Computed values

When Mg5S3Se2 in R3m is calculated with HSE06, the theoretical band gap is 3.67 eV. We ran PBEsol on a neutral N interstitial in Ge<sub>3</sub>Hf<sub>3</sub>N<sub>8</sub> in R3 (28-atom supercell) and found that its net spin moment of the cell is 1 μB and its largest spin moment on one atom is 0.272 μB. We ran PBE on a (010) surface slab of AuCuSn<sub>2</sub> (approximately 11 Å in thickness, {0001}-oriented in the parent hexagonal frame, lead in place of the outermost tin) and found that its density of states within about 0.2 eV of the Fermi level is 0.543 states/eV per atom. We ran r2SCAN+rVV10 on the HgPt<sub>3</sub> (111) surface in Pm-3m (film thickness 11.6 Å) and found that its density of states within about 0.2 eV of the Fermi level is 0.959 states/eV per atom.